Calculated properties

amorphous Si3N4 with 4.3 NH2 and 4.3 NH per nm², reaction C5H9O2* + H2 → tBuCOOH + H* at a full inhibitor layer of pivalic acid (bound by tBuCOOH + NH2* → C5H9O2* + NH3; 3.4 per nm²), 1.16 nm² cell
functional: r2SCAN+rVV10
remark: one patch of a glass that a learned potential made; the slab has a lower form
H-O distance at the transition state (a bond that the reaction forms): 1.19 Å
H-Si distance at the transition state (a bond that the reaction forms): 1.67 Å
H-H distance at the transition state (a bond that the reaction breaks): 1.02 Å
O-Si distance at the transition state (a bond that the reaction breaks): 1.83 Å
lower bound on the transition state's imaginary frequency: 772 cm-1
zero-point correction to the transition-state energy (relative to the separated reactants): 0.16 eV

α-cristobalite SiO2(101) with 4.9 single silanols per nm², reaction O-H* + PO(OMe)3 → O-PO(OMe)2* + MeOH (first ligand exchange), 1.63 nm² cell
functional: r2SCAN+rVV10
H-O distance at the transition state (a bond that the reaction forms): 1.05 Å
P-O distance at the transition state (a bond that the reaction forms): 2.02 Å
O-H distance at the transition state (a bond that the reaction breaks): 1.44 Å
P-O distance at the transition state (a bond that the reaction breaks): 1.73 Å
lower bound on the transition state's imaginary frequency: 426 cm-1

bare W(110) facet, reaction OMe* + H* → MeOH (ligand's removal by adsorbed hydrogen; following MeOH → OMe* + H*), slab model with a 1.13 nm² lateral cell
functional: r2SCAN+rVV10
H-O distance at the transition state (a bond that the reaction forms): 1.17 Å
H-W distance at the transition state (a bond that the reaction breaks, shortest of 3): 2.31 Å
H-W distance at the transition state (a bond that the reaction breaks, longest of 3): 4.28 Å
O-W distance at the transition state (a bond that the reaction breaks, shortest of 3): 2.26 Å
O-W distance at the transition state (a bond that the reaction breaks, longest of 3): 3.52 Å
lower bound on the transition state's imaginary frequency: 1113 cm-1

amorphous Al2O3 surface bearing 7.2 OH groups per nm², reaction C3H9OSi* + H2 → C3H10OSi + H* at a full inhibitor layer of (diethylamino)trimethylsilane (bound by SiMe3(NEt2) + H* → SiC3H9* + C4H11N; 2.7 per nm²), 1.11 nm² of surface per supercell
functional: r2SCAN+rVV10
remark: one patch of a glass that a learned potential made; the slab has a lower form
H-O distance at the transition state (a bond that the reaction forms): 1.17 Å
H-Al distance at the transition state (a bond that the reaction forms): 1.78 Å
H-H distance at the transition state (a bond that the reaction breaks): 1.10 Å
O-Al distance at the transition state (a bond that the reaction breaks): 1.92 Å
lower bound on the transition state's imaginary frequency: 983 cm-1
zero-point correction to the transition-state energy (relative to the separated reactants): 0.15 eV

hydroxylated (0001) face of hexagonal La2O3 at an areal OH density of 10.0 nm⁻², reaction OH* + aniline → NHPh* + H2O, 1.20 nm² of surface per supercell
functional: r2SCAN+rVV10
remark: the slab has a lower form; the surface has many forms, and lower ones may exist
H-O distance at the transition state (a bond that the reaction forms): 1.12 Å
La-N distance at the transition state (a bond that the reaction forms): 2.87 Å
N-H distance at the transition state (a bond that the reaction breaks): 1.42 Å
La-O distance at the transition state (a bond that the reaction breaks, shorter of two): 2.58 Å
La-O distance at the transition state (a bond that the reaction breaks, longer of two): 2.79 Å
lower bound on the transition state's imaginary frequency: 152 cm-1

amorphous HfO2 surface bearing 6.7 OH groups per nm², reaction C2H5S* → C2H4 + S* + H* at a full inhibitor layer of ethanethiol (bound by EtSH + OH* → C2H5S* + H2O; 3.3 per nm²), 1.19 nm² of surface per supercell
functional: r2SCAN+rVV10
remark: one patch of a glass that a learned potential made; the reference surface relaxed to a lower form
H-O distance at the transition state (a bond that the reaction forms): 1.19 Å
S-C distance at the transition state (a bond that the reaction breaks): 2.46 Å
C-H distance at the transition state (a bond that the reaction breaks): 1.43 Å
lower bound on the transition state's imaginary frequency: 1111 cm-1

amorphous MoO3 slab with a surface OH density of 4.1 per nm², modeling the native oxide on molybdenum, reaction C3H9OSi* + H2 → C3H10OSi + H* at a full inhibitor layer of (dimethylamino)trimethylsilane (bound by SiMe3(NMe2) + H* → SiC3H9* + C2H7N; 2.7 per nm²), 1.46 nm² of surface per supercell
functional: r2SCAN+rVV10
remark: one patch of a glass that a learned potential made
H-O distance at the transition state (a bond that the reaction forms): 1.29 Å
H-Mo distance at the transition state (a bond that the reaction forms): 1.98 Å
H-H distance at the transition state (a bond that the reaction breaks): 0.94 Å
O-Mo distance at the transition state (a bond that the reaction breaks, shorter of two): 2.19 Å
O-Mo distance at the transition state (a bond that the reaction breaks, longer of two): 3.06 Å
lower bound on the transition state's imaginary frequency: 708 cm-1

amorphous RuO2 film on Ru(0001) bearing 3.8 OH/nm² (model of the native oxide on Ru), reaction Ru(tmm)(CO)3 → C7H5O3Ru* + H* (by C-H scission; Ru(tmm)(CO)3 = tricarbonyl(trimethylenemethane)ruthenium), 1.57 nm² of surface per supercell
functional: r2SCAN+rVV10
remark: one patch of a glass that a learned potential made
H-O distance at the transition state (a bond that the reaction forms): 1.22 Å
C-H distance at the transition state (a bond that the reaction breaks): 1.46 Å
lower bound on the transition state's imaginary frequency: 1280 cm-1